PBEsol predicts that Ba2Cu2CoO2S2 (I4/mmm, #139) (pressurized to 12 GPa) has a lowest zone-centre optic mode frequency (negative when imaginary) of 92.54 cm-1.
PBEsol gives CuInAl3GaO8 (R3m, #160) ((0001) in-plane biaxial strain of -0.5%) a lowest zone-centre optic mode frequency (negative when imaginary) of 83.56 cm-1.